DFT results

Ta4N5 [I4/m, tetragonal], iron on the tantalum site, site fraction 1/16 by GGA-PBEsol => substitution energy 2.91 eV
Mn2FeAl3 [P4/mmm], (101) surface, 5.4 Å film by HSE06 => computed bandgap 0.00 eV
CsKMg2Sb2 [P4mm, tetragonal] by HSE06 => electron band mass 0.28 m_e
CoNi4 (001) [I4/m, tetragonal], 3.5 Å thick layer by r²SCAN+rVV10 => workfunction 5.01 eV